Simulation summary

| crystal | theory | areal energy density of the interface [J m-2] |
|---|---|---|
| TiGe2/InP(100) | DFT (r2SCAN) | 0.81 |
| Ni2Si/Si(100), with Mg segregated at the interface | DFT (r2SCAN) | 1.20 |
| MoIr on ZnTe(001) | DFT (r2SCAN) | 1.51 |
| Na on In2AsP(001) | DFT (r2SCAN) | -0.69 |
| ZrRu2/diamond(100) | DFT (r2SCAN) | 3.21 |
| Zr2Pd/AlAs(110) | DFT (r2SCAN) | 0.23 |
| TiAl/Si(100) | DFT (r2SCAN) | 0.31 |
| LaRh3 on AlGaN2(10-10) | DFT (r2SCAN) | 0.95 |
| Hf on diamond(110) | DFT (r2SCAN) | 2.01 |
| NbPtSi/c-BN(001) | DFT (r2SCAN) | 4.05 |
| Zr2Si/Si(111) | DFT (r2SCAN) | 0.84 |
| α-FeSi2/InAlAs2(110) | DFT (r2SCAN) | 1.69 |
| AuZn/O-terminated diamond(111) | DFT (r2SCAN) | -2.47 |
| WC/BeTe(110) | DFT (r2SCAN) | 2.57 |
| Y3Si5 on AlAs(110) | DFT (r2SCAN) | 0.22 |
| HfGa2/Ge(100) | DFT (r2SCAN) | 0.74 |